[PBEsol] intermetallic MnFe₅Pd₂ [Pmmm], (001) plane strained biaxially by -2%: net spin moment = 2.19 μB/atom